Q: What does r2SCAN give for B<sub>Mg</sub> in MgO (C_4v-symmetric defect with net charge -1)?
A: The bond length B-O (at the defect) is 1.350 Å and the net spin moment is 0 μB.